{"compound": "tetragonal TaAsO₅", "space_group": "P4/nmm", "method": "hybrid DFT (HSE06)", "density [g/cm³]": 6.226, "mean distance to the nearest neighbour [Å]": 1.712, "lattice constant a [Å]": 6.714, "lattice constant c [Å]": 3.974, "mean distance from the As site to its 4 nearest neighbours [Å]": 1.668}
{"compound": "hexagonal ZrAgZn", "space_group": "P-6m2", "method": "DFT (r2SCAN)", "density [g/cm³]": 8.269, "mean distance to the nearest neighbour [Å]": 2.736, "lattice constant a [Å]": 4.608, "lattice constant c [Å]": 2.888, "mean distance from the Zr site to its 14 nearest neighbours [Å]": 3.007}
{"compound": "tetragonal ordered LaRuSi₀.₇₅Ge₀.₂₅", "space_group": "I4mm", "method": "DFT (r2SCAN)", "density [g/cm³]": 7.096, "mean distance to the nearest neighbour [Å]": 2.652, "lattice constant a [Å]": 6.036, "lattice constant c [Å]": 14.35, "mean distance from Ge to its 4 nearest neighbours [Å]": 2.513, "mean distance from Si to its 4 nearest neighbours [Å]": 2.424}
{"compound": "Ge4SSe2Te", "space_group": "P2/m", "method": "DFT (r2SCAN)", "density [g/cm³]": 5.559, "mean distance to the nearest neighbour [Å]": 2.802, "lattice constant a [Å]": 6.928, "lattice constant b [Å]": 4.006, "lattice constant c [Å]": 6.941, "β of the conventional cell [°]": 109.5}
{"compound": "cubic K₂SnH₆", "space_group": "Fm-3m", "method": "hybrid DFT (HSE06)", "density [g/cm³]": 2.370, "mean distance to the nearest neighbour [Å]": 2.106, "lattice constant a [Å]": 8.285, "mean distance from the Sn site to its 6 nearest neighbours [Å]": 1.868}
{"compound": "trigonal GaSnIO₆", "space_group": "P312", "method": "DFT (r2SCAN)", "density [g/cm³]": 5.632, "mean distance to the nearest neighbour [Å]": 1.972, "lattice constant a [Å]": 5.146, "lattice constant c [Å]": 5.288, "mean distance from the Sn site to its 6 nearest neighbours [Å]": 2.491}
{"compound": "CaScSe2", "space_group": "R-3m", "method": "DFT (r2SCAN)", "density [g/cm³]": 4.425, "mean distance to the nearest neighbour [Å]": 2.803, "lattice constant a [Å]": 3.982, "lattice constant c [Å]": 19.92, "mean distance from the Sc site to its 6 nearest neighbours [Å]": 2.769}
{"compound": "trigonal LaSc₂LuO₆", "space_group": "P3m1", "method": "DFT (r2SCAN)", "density [g/cm³]": 6.465, "mean distance to the nearest neighbour [Å]": 2.175, "lattice constant a [Å]": 3.585, "lattice constant c [Å]": 11.53, "mean distance from the Sc site to its first shell of neighbours [Å]": 2.217}
{"compound": "orthorhombic LaReSi₂", "space_group": "Cmcm", "method": "DFT (r2SCAN)", "density [g/cm³]": 8.091, "mean distance to the nearest neighbour [Å]": 2.606, "lattice constant a [Å]": 4.304, "lattice constant b [Å]": 17.50, "lattice constant c [Å]": 4.155, "mean distance from the Re site to its 4 nearest neighbours [Å]": 2.426}
{"compound": "Ti2Pt2SnSi", "space_group": "P-4m2", "method": "DFT (r2SCAN)", "density [g/cm³]": 9.570, "mean distance to the nearest neighbour [Å]": 2.592, "mean distance from Sn to its 4 nearest neighbours [Å]": 2.678, "mean distance from Si to its 4 nearest neighbours [Å]": 2.550}
{"compound": "triclinic ZnPSe₂S", "space_group": "P-1", "method": "HSE06+D3", "density [g/cm³]": 4.280, "mean distance to the nearest neighbour [Å]": 2.196, "lattice constant a [Å]": 6.107, "lattice constant b [Å]": 6.190, "lattice constant c [Å]": 7.595, "mean distance from S to its nearest neighbour [Å]": 2.015}
{"compound": "TaNi", "space_group": "P4/mmm", "method": "DFT (r2SCAN)", "density [g/cm³]": 14.18, "mean distance to the nearest neighbour [Å]": 2.695, "lattice constant a [Å]": 2.733, "lattice constant c [Å]": 3.757, "mean distance from the Ni site to its 12 nearest neighbours [Å]": 2.708}
{"compound": "hexagonal GeCu₃", "space_group": "P6₃/mmc", "experiment": "a = 4.169, c = 7.499 Å (D0_18, phase stable above 636 C)", "method": "DFT (r2SCAN)", "density [g/cm³]": 8.830, "mean distance to the nearest neighbour [Å]": 2.569, "lattice constant a [Å]": 5.238, "lattice constant c [Å]": 4.167, "mean distance from the Ge site to its 12 nearest neighbours [Å]": 2.602}
{"compound": "trigonal KScS₂", "space_group": "P-3m1", "method": "DFT (r2SCAN)", "density [g/cm³]": 2.638, "mean distance to the nearest neighbour [Å]": 2.758, "lattice constant a [Å]": 3.806, "lattice constant c [Å]": 7.435, "mean distance from the K site to its 6 nearest neighbours [Å]": 3.177}
{"compound": "monoclinic Cu₂HfTe₃", "space_group": "P2₁/m", "method": "DFT (PBEsol)", "density [g/cm³]": 8.063, "mean distance to the nearest neighbour [Å]": 2.585, "lattice constant a [Å]": 6.512, "lattice constant b [Å]": 3.973, "lattice constant c [Å]": 10.96, "β of the conventional cell [°]": 90.82}
{"compound": "tetragonal Ti₂AlSi", "space_group": "P4/mmm", "method": "DFT (r2SCAN)", "density [g/cm³]": 4.179, "mean distance to the nearest neighbour [Å]": 2.753, "lattice constant a [Å]": 3.894, "lattice constant c [Å]": 3.952, "mean distance from the Si site to its 12 nearest neighbours [Å]": 2.767}